Computed values

Calculations on the reaction C3H7* → H* + C3H6(g) (β-hydride elimination; the group's β H atom goes to the Si atom that bore the alkyl) at the two atoms of one dimer (Si-C3H7 and Si-H) on otherwise hydrogen-terminated Si(001)-2×1 surface (lateral cell size 2.36 nm²) with r2SCAN+rVV10 (remark: its k-points omit Γ, so the gap may be too wide) yield an E_LUMO of the reacted slab vs. vacuum (any gas-phase product removed) of -3.40 eV.
Calculations on the etch step (*Ge)GeHF2 + HF(g) → *GeH + GeHF3(g) (HF breaking the last Ge-Ge back bond) on H/Ge(111) at a coverage of one H on every top-layer Ge atom (1.25 nm² slab model) with HSE06-D3(BJ)//r2SCAN+rVV10 (remark: its k-points omit Γ, so the gap may be too wide) yield a slab LUMO energy vs. vacuum after reaction, with any gas-phase product removed of -3.05 eV.
With HSE06-D3(BJ)//r2SCAN+rVV10, we obtain for the etch step (*Ge)2(*SiH)Ge• + CF4(g) → (*Ge)2(*SiH)GeF + CF3(g) (the dangling bond taking F from CF4) on Si0.5Ge0.5(100)-(2×1), with one H on each dimer atom (1.22 nm² cell) (remark: its k-points omit Γ, so the gap may be too wide; one random arrangement of the alloy) a slab LUMO energy vs. vacuum after reaction, with any gas-phase product removed of -3.56 eV.